Simulation summary

crystal  symmetry  case  functional  V/N [Å³/atom]
LaMg2H7  P41212  -  r²SCAN  9.8
ReMn3  Pm-3n, cubic  treated as non-magnetic  GGA-PBE  12.0